Crystal, Case, Method, Remark, Result
"gas-phase electron–GeCl3(OSiH3) collision process yielding the GeCl2(OSiH3)⁺ fragment ion, a neutral Cl atom and 2 free electrons", -, r2SCAN-D4//ωB97X-D3(BJ), not checked against measurements, thermodynamic energy threshold E_thr at 0 K 12.00 eV
sinoite (disilicon dinitride oxide), "vacancy-fluorine pair (V_{N}–F_{O}), charge -1, spin 1/2, about C1 symmetry, nucleus: N with 3 Si at 1.69 to 1.82 Å, 1.82 Å from the atom with the most spin", DD-PBE0 on HSE06 geometries, -, a_iso(¹⁴N) 28.6 MHz; dipolar hyperfine coupling T of ¹⁴N (A∥ = A_iso + 2T) 2.12 MHz; ¹⁴N quadrupole coupling constant e²qQ/h -2.04 MHz; site spin magnetisation (Voronoi-cell integration) 0.053 electrons
atomic iodine adsorbed on iridium (111), -, rev-vdW-DF2, this method missed its lab check on binding energies, harmonic Gibbs free energy of adsorption at 10 Pa and 200 °C -2.11 eV; harmonic Gibbs free energy of adsorption at 10 Pa and 300 °C -1.90 eV; harmonic Gibbs free energy of adsorption at 10 Pa and 400 °C -1.69 eV
a-InGaZnO (In:Ga:Zn = 4:2:3), "In atom (with a share of the trapped electrons; neighbours O at 2.18, 2.23, 2.23, 2.24 and 2.41 Å; nearest metal Zn at 2.85 Å; 4.45 Å from the defect) at interstitial H (charge -1; as a hydroxyl; nearest metals Zn at 2.6 Å, In at 2.6 Å, In at 2.7 Å, Ga at 2.8 Å and Ga at 3.1 Å)", HSE06 on r2SCAN geometries, "such values missed their lab check, which had only other elements; a learned potential made the glass; it may ionize in a larger cell; metals trap two of the electrons, and in HSE06 such forms are almost never as stable as charge +1", nuclear quadrupole interaction constant C_Q(¹¹⁵In) -151 MHz; η_Q 0.59